DFT results

r²SCAN with half a core hole run on amorphous form of InGaZnO4, O atom (neighbours Zn at 1.85 Å (which has 3 O), Ga at 1.92 Å (4 O), Zn at 2.14 Å (4 O), In at 2.41 Å (6 O); 1.92 Å from the defect) at an O vacancy (charge +2; the missing O was bonded to 1 Ga and 2 Zn; nearest metals Zn at 2.0 Å, Zn at 2.0 Å, Ga at 2.6 Å, Ga at 2.9 Å and In at 3.7 Å) (remark: such values missed their lab check; a learned potential made the glass; includes a lasting rearrangement of the glass) finished: change in oxygen K-edge X-ray absorption onset energy from that of the same atom without the defect = 0.48 eV, O K-edge absorption centroid shift relative to the same atom without the defect = -0.09 eV
DD-RSH-CAM run on wurtzite CdSe [P63mc], Ru on Cd's site finished: closest ruthenium–selenium distance, charge state +2 = 2.35 Å, Δr(Ru) from the lattice site, q = +2 = 0.02 Å, closest ruthenium–selenium distance, charge state +1 = 2.53 Å, Δr(Ru) from the lattice site, q = +1 = 0.01 Å, closest ruthenium–selenium distance, charge state 0 = 2.58 Å, Δr(Ru) from the lattice site, q = 0 = 0.02 Å
HISS + one-dimensional multiphonon theory with HSE06 coupling run on 2H-AlN, Ca(Al) defect, spin state with total moment 2 μB for defect charge +1 and 1 μB for defect charge 0 (remark: such values missed their lab check badly, and real capture can be far faster) finished: hole capture cross section by direct multiphonon emission at 300 K for the defect in charge state 0 = 5.9e-15 cm²
r²SCAN+rVV10 run on an SnS-type monolayer of GeS, at +2% strain along the armchair axis with the other axis held, uniform polarization reversal at fixed lattice, s is the path length over all atoms (remark: not checked against measurements) finished: polar displacement of the metal atoms along the armchair direction at s = 0.24 Å = 0.61 Å, polar displacement of the metal atoms along the armchair direction at s = 0.43 Å = 0.49 Å, polar displacement of the metal atoms along the armchair direction at s = 0.74 Å = 0.27 Å, polar displacement of the metal atoms along the armchair direction at s = 1.26 Å = 0.01 Å, polar displacement of the metal atoms along the armchair direction at s = 1.58 Å = 0.00 Å
PBE0-D3(BJ)//ωB97X-D3(BJ) run on gas-phase ion-pair formation e⁻ + MoMeF5 → MoF5⁻ + CH3⁺ + e⁻ (remark: not checked against measurements) finished: thermochemical onset at 0 K = 7.85 eV
r²SCAN with half a core hole run on amorphous indium gallium zinc oxide with an atomic ratio of In:Ga:Zn = 5:1:3, O atom (neighbours Ga at 1.87 Å (which has 4 O), Zn at 1.88 Å (3 O), Zn at 1.91 Å (4 O); 2.86 Å from the defect) at an O vacancy (charge +2; the missing O was bonded to 2 In and 2 Zn; nearest metals In at 2.4 Å, Zn at 2.5 Å, Zn at 2.5 Å, In at 2.7 Å and Zn at 3.0 Å), broadening width 1 eV, energies corrected to reproduce the experimental peak in ZnO (remark: not checked against measurements; a learned potential made the glass) finished: O K-edge absorption cross section at the 1st of 4 peaks = 0.94 Mb, absolute height of the 2nd of 4 peaks in the oxygen K-edge absorption spectrum = 1.08 Mb, O K-edge XANES peak cross-section (peak 3 of 4) = 0.78 Mb, peak absorption cross section σ_peak at the oxygen K edge (4th peak out of 4) = 0.56 Mb
transition-state theory on r²SCAN+rVV10 run on clean (100)-oriented TiN surface, reaction MoF6 → MoF5* + F* at a full inhibitor layer of 3-hexyne (bound by hexyne → C6H9* + ½ H2; 2.8 per nm²), less one molecule per cell,, 1.78 nm² surface unit cell, gas-phase pressure of 10 Pa (remark: not checked against measurements; an unconfirmed saddle; its electronic state is in doubt; with estimated vibrations) finished: log10 of the site-normalized net reaction rate in s⁻¹ at 250 °C, with competing channels neglected = 4.2, log10 of the site-normalized net reaction rate in s⁻¹ at 400 °C, with competing channels neglected = 4.1, log10 of the site-normalized net reaction rate in s⁻¹ at 550 °C, with competing channels neglected = 4.1
DD-RSH-CAM run on rhombohedral BaTiO3 [R3m], C(Ba) defect (remark: a further charge may be stable) finished: most positive stable charge state = 2 e, lowest stable charge state q = 0.00 e
LAK with a full core hole on r²SCAN geometries run on amorphous In-Ga-Zn oxide (In:Ga:Zn = 2:1:2), O atom (neighbours Zn at 1.95 Å (which has 4 O), In at 2.09 Å (6 O), In at 2.16 Å (6 O), In at 2.26 Å (6 O)), defect-free, quenched sample 2, 1 eV broadening, energy scale calibrated to ZnO's measured peak (remark: such values missed their lab check; a learned potential made the glass) finished: O K-edge onset energy (σ = 0.25 Mb) = 531.95 eV, center of gravity of the O K-edge absorption from 528 to 548 eV = 538.44 eV, 1st peak energy in O K-XANES (of 2 peaks) = 533.5 eV, energy of the 2nd of 2 peaks in the O K-edge XANES = 539.9 eV
PBE0-D3(BJ)//ωB97X-D3(BJ) run on the gas-phase dissociative electron attachment e⁻ + WCl2(OH) → WCl(OH)⁻ + Cl (remark: not checked against measurements) finished: thermochemical onset at 0 K = 3.29 eV
rev-vdW-DF2 run on pseudomorphic zinc on niobium (110) (remark: the same calculation in r2SCAN+rVV10 missed its lab check on wetting) finished: energy cost per film atom of growing monolayer 1 from strain-free bulk metal (negative when wetting is favoured) = -0.52 eV, layer 2 addition energy per atom, relative to the equilibrium bulk metal = 0.00 eV, layer 3 addition energy per atom, relative to the equilibrium bulk metal = 0.03 eV, change in surface energy on adding the first monolayer, relative to the bulk metal = -1.09 J m-2, −E_ads per atom for the first monolayer, relative to free atoms (positive = bound) = 1.62 eV, first-monolayer subsurface energy relative to the surface overlayer, per atom (negative if burial is favoured) = 0.91 eV
CCSD(T)//ωB97X-D3(BJ) run on gas-phase ion-pair formation e⁻ + BMe2(OH) → BMe2⁺ + OH⁻ + e⁻ (remark: not checked against measurements) finished: thermochemical onset at 0 K = 10.68 eV
r²SCAN+rVV10 run on adsorbate-free W(110), reaction B2H6 → H* + B2H5* (dissociative adsorption), in-plane supercell area 1.13 nm² (remark: other bonds change too; the saddle covers only a later part of the step) finished: R(B-H) in the transition-state geometry, bond broken = 1.68 Å, lower limit of the transition-state imaginary frequency = 427 cm⁻¹
ωB97M-V/SMD//B3LYP-D4 run on the aqueous oxidation of the Si-H bond of Si(NH2)3-H (a cluster model of hydrogen-rich nitride or polysilazane) by peracetic acid, 3 further explicit waters, etchant at 1 mol/L, multistep oxidation (remark: this method missed its lab check; probably overstates the barrier, as another protonated group would leave first) finished: free energy of activation ΔG_act (25 °C, max. rise from reactants or any prior minimum) = 54.0 kJ/mol, log10 of the pseudo-first-order Eyring rate constant per bond in s⁻¹ at 25 °C and 1 mol/L etchant = 3.3, log_10 of the per-bond second-order Eyring rate constant (M⁻¹ s⁻¹) at 25 °C in the dilute limit = 7.0
PBEsol ΔSCF on r²SCAN+rVV10 geometries run on bare, unpassivated (0001) surface of the α polymorph of Al2O3, N atom (in C4H12NSi; bonded to 2 C and Si, and to Al of the surface) of reacted SiMe2(NMe2)2 (split into C4H12NSi (on Al and O) and C2H6N (on Al)), adsorption density 0.73 nm⁻² (remark: its lab check passed, but had no case like this; other products may be lower) finished: binding energy Eb of the nitrogen 1s level with respect to the vacuum level of the surface without adsorbates (calibrated to one measured line) = 404.76 eV
r²SCAN ΔSCF on r²SCAN+rVV10 geometries run on clean (100) surface of silicon with p(2×2) ordering of buckled dimers, C atom (bonded to 2 F and C, and to Si of the surface; one of 2 alike) of intact adsorbed hexafluorobutadiene, adsorption density 0.85 nm⁻² (remark: its lab check passed, but had no case like this) finished: binding energy Eb of the carbon 1s level with respect to the vacuum level of the surface without adsorbates (calibrated to one measured line) = 293.04 eV
transition-state theory on optB88-vdW//r²SCAN+rVV10 run on amorphous SiO2 with 4.1 OH/nm², reaction O-H* + Ru(acac)2(CO)2 → O-Ru(acac)(CO)2* + Hacac (Ru(acac)2(CO)2 = bis(acetylacetonato)dicarbonylruthenium) at a full inhibitor layer of (dimethylamino)trimethylsilane (bound by SiMe3(NMe2) + H* → SiC3H9* + C2H7N; 2.8 per nm²), less one molecule per cell,, 1.45 nm² surface unit cell, gas-phase pressure of 10 Pa (remark: not checked against measurements; from a constrained structure, not a true saddle; one patch of a glass that a learned potential made; the slab has a lower form; the top may be a constrained point on the way into the layer; with estimated vibrations) finished: base-10 logarithm of the reverse rate coefficient in s⁻¹ at 250 °C = 5.8, lg of the reactive collision probability at the surface at 250 °C = -13.2
HSE06 run on As_Se in free-standing monolayer 1T-PtSe2 (remark: such values missed their lab check) finished: acceptor ionization energy (-/0) = 0.97 eV, (-/0) defect level below the bottom of the conduction band = 1.01 eV, defect level ε(0/-1) with respect to the vacuum level = -5.16 eV
r²SCAN+rVV10 run on RuCp2 adsorbed on Ge(100)-(2×1), with one Cl on each dimer atom, 0.78 intact molecules per nm² (remark: not checked against measurements; the gap nearly closes, so it's sensitive to the cell and method) finished: ΔE_ads (negative means binding) = -0.59 eV
PBEsol run on Rh [Fm-3m], randomly placed P atoms on Rh sites, 2.9 per 100 lattice sites finished: typical nearest-neighbour P–P separation = 4.19 Å, typical nearest-neighbor distance from P to Rh = 2.48 Å, typical nearest-neighbour Rh–Rh separation = 2.65 Å
PBE0-D3(BJ) on r²SCAN+rVV10 geometries run on hydrogenated amorphous silicon nitride (SiN:H) with 20% H (modelled as Si44N62H26), reaction Si-H + HF → Si-F + H2 of one molecule with one Si-H bond, at one 1.49 Å bond picked for a low product, with the attacked Si bonded to 1 H and 3 N, and the leaving H to 1 Si (remark: the glass is a bond-switching model) finished: calculated supercell bandgap at the Γ point prior to insertion of the molecule = 6.19 eV, calculated zone-center band gap of the supercell with the intact molecule next to the reaction site = 6.07 eV, calculated zone-centre energy gap of the cell at the reaction's saddle point = 6.09 eV, calculated band gap Eg of the simulation cell (Γ point, product) = 6.11 eV
r²SCAN+rVV10 run on free-standing (011) slab of polar orthorhombic (Pca21) HfO2 with 8 cation layers, P along c, 1 Cl⁻ added to the P+ surface and 1 H⁺ to the P− surface per 37 Å² (remark: not checked against measurements) finished: ECN of cation layer 1 from the P+ surface = 5.5, ECN of cation layer 2 from the P+ surface = 6.5, ECN of cation layer 3 from the P+ surface = 6.8, ECN of cation layer 4 from the P+ surface = 6.7, ECN of cation layer 5 from the P+ surface = 6.8, ECN of cation layer 6 from the P+ surface = 6.7
PBEsol ΔSCF on HSE06+D3(BJ) geometries run on a-Al2O3/1L-MoS2 heterostructure, O atom (bonded to 1 H at 0.96 Å and 2 Al at 1.80 to 1.86 Å; 1.7 Å into the amorphous Al2O3 from the interface) in a stack (remark: atoms' shifts narrowly missed their lab check; one small model of the interface) finished: O 1s BE shift (reference: mean peak position inside the amorphous Al2O3 film) = 1.73 eV, O 1s BE shift due to initial-state effects, relative to the average BE inside the a-Al2O3 layer = 1.25 eV, electronic relaxation contribution to the O 1s BE shift from the average over interior oxygen atoms of the amorphous Al2O3 = 0.48 eV
HSE06 on r²SCAN geometries run on amorphous In-Zn mixed oxide with a molar In-to-Zn ratio of 1:5, O atom (bonded to 1 In and 3 Zn; 2.87 Å from the defect) at an O vacancy (charge 0; the missing O was bonded to 1 In and 3 Zn; nearest metals Zn at 1.6 Å, Zn at 1.7 Å, In at 2.2 Å, Zn at 2.6 Å and Zn at 3.1 Å) (remark: such values missed their lab check; a learned potential made the glass; the sign means little, as η is near 1) finished: ¹⁷O quadrupolar coupling constant C_Q = 2.90 MHz
B2GP-PLYP-D3(BJ)//ωB97X-D3(BJ) run on gas-phase dissociative ionization e⁻ + ZnEt2(NH3) → ZnEt2 + NH3⁺ + 2 e⁻ (remark: not checked against measurements) finished: thermochemical onset at 0 K = 10.35 eV
ωB97M-V/SMD//B3LYP-D4 run on cleavage of the Al–O bond of the aluminum silicate cluster model Al(OH)2(H2O)-OSi(OH)3 by H2PO4⁻ in water, 3 additional explicit water molecules, 1 M etchant, pathway in which the metal first binds the incoming group (remark: this method missed its lab check; the metal has fewer neighbors than in many solids, so may react far more easily than its film; the metal may hold too few waters; ωB97M-V's barriers on metals are below measured ones; forms with a further bridge, which can be much lower, were left out) finished: gas-phase ΔEel part of the activation Gibbs energy at 25 °C = 80.0 kJ/mol, implicit-solvent correction to the activation free energy at 25 °C = -39.0 kJ/mol, zero-point correction to the Gibbs free energy barrier at 25 °C = 0.0 kJ/mol, thermal enthalpy part of the Gibbs energy barrier at 25 °C = -2.0 kJ/mol, entropic barrier −TΔS‡ at 25 °C = 4.2 kJ/mol
PBE0-D3(BJ)//ωB97X-D3(BJ) run on process WCl3Br(g) + e⁻ → WCl2Br(g) + Cl⁺(g) + 2e⁻ (remark: not checked against measurements) finished: thermochemical onset at 0 K = 16.84 eV
HSE06 run on interstitial C defect in the near-interface region of a SiO2/4H-SiC(11-20) stack, 0.9 Å into the 4H-SiC from interface 1, bonded to 1 C + 2 Si at charge +2, bonded to 1 C + 3 Si at charge -2 (remark: one site in one model; one charge is only metastable; a lower state of another sort isn't counted; not converged with the cell's size; this method missed its lab check) finished: Et − Ev (-1/-2), 4H-SiC = 3.41 eV, ε(-1/-2) relative to the conduction band minimum of 4H-SiC, measured downward = -0.28 eV, (-1/-2) charge transition level above the VBM of amorphous SiO2 = 5.81 eV, EC − Et (-1/-2, a-SiO2) = 1.66 eV
ωB97M-V//ωB97X-D3(BJ) run on protonolysis reaction MoF6(g) + HI(g) → MoF5I(g) + HF(g) (remark: this method missed its lab check on activation energies) finished: enthalpic barrier at 298 K from infinitely separated reactants along the singlet reaction path = 107.4 kJ/mol
PBE0-D3(BJ)//ωB97X-D3(BJ) run on the gas-phase dissociative electron attachment e⁻ + MoSCl4 → MoCl4⁻ + S (remark: not checked against measurements) finished: thermochemical onset at 0 K = 0.01 eV
r2SCAN run on V_O–H complex near the a-Al2O3/a-InGa3Zn2O8 interface, at a depth of 2.6 Å in amorphous InGa3Zn2O8 from interface 1 (remark: one site in one model; includes a wider rearrangement of the stack; a lower structure may be missing; the passivant doesn't stay bonded at the defect; not checked against measurements) finished: reaction energy for defect passivation using H2 molecules as source or sink of atoms, Fermi level at the middle of the amorphous InGa3Zn2O8 band gap (exothermic negative) = -1.19 eV
B3LYP-D4/C-PCM run on the aqueous cleavage of the Ge-N bond of Ge(OH)3-NH2 (a cluster model of the oxidised surface of a nitride of Ge) by F⁻, 3 further explicit waters, etchant at 1 mol/L, associative path (remark: this method missed its lab check) finished: free-energy increase ΔG at 25 °C between the two states identified by ωB97M-V as setting the barrier = 37.1 kJ/mol